First-principles data

We ran r2SCAN meta-GGA on interstitial H in amorphous InGaZnO4 of low density (4.75 g/cm³) (remark: a learned potential made the glass; not checked against measurements; the RPA puts such levels lower in energy; some of its traps are shallow in r2SCAN, and may ionise in a larger cell) and found that its standard deviation over sites of the transition level (+1/-1) is 0.19 eV and its standard deviation over sites of the transition level (+1/-1, after any downhill hop at each charge) is 0.19 eV.